DFT (r2SCAN) gives hexagonal B4Rh6Sr in No. 191 a proportion of the positive part of the thermal expansion coefficient α at 300 K cancelled by phonons with Grüneisen parameter γ < 0, from the r2SCAN functional of 0.00 % and a mean linear thermal expansion coefficient at 300 K within the full quasi-harmonic approximation (r2SCAN) of 8.2 ppm/K.

DFT-PBEsol gives tetragonal Dy5Mg2 in No. 139 a formation enthalpy of -0.03 eV/atom.

r²SCAN with spin-orbit coupling gives KNbSe2 in P63/mmc (temperature: 600, doping: 19) a transport effective mass at an electron density of 10¹⁹ cm⁻³ and 600 K of 0.97 m0, a doping-optimized n-type power factor at 600 K for a 10 fs scattering time of 60.0 μW/(cm K²), a best-axis power factor S²σ at optimal electron doping at 600 K for a relaxation time of 10 fs of 63.5 μW/(cm K²), a hole inertial (conductivity) effective mass at 600 K for p = 10¹⁹ cm⁻³ of 0.73 m0, a p-type power factor maximised over carrier concentration at 600 K for a 10 fs scattering time of 18.8 μW/(cm K²) and a (S²σ)_max for hole doping along the highest-PF axis (CRTA, τ = 10 fs, T = 600 K) of 30.6 μW/(cm K²).

r²SCAN+rVV10 gives monoclinic GaMg2N4Sb in No. 7 a compression modulus of 145 GPa.